With r²SCAN+rVV10, we obtain for the cubic LiCu (110) surface (#221) a work function of 3.28 eV. With r²SCAN+rVV10, we obtain for the tetragonal ZrAsSe (001) surface (#129) a work function of 4.56 eV. With DFT-PBE, we obtain for the hexagonal antiperovskite LiBa3N (10-10) surface a work function of 2.64 eV. Calculations on the CsCl-type YAg (110) surface with DFT-r2SCAN yield a work function of 3.35 eV.